Simulation summary

P63mc CdS(10-10)/P21/c GeS2(001) by r2SCAN+rVV10 with HSE06 band edges -> valence offset (film less substrate) 0.81 eV, conduction offset (film less substrate) -0.46 eV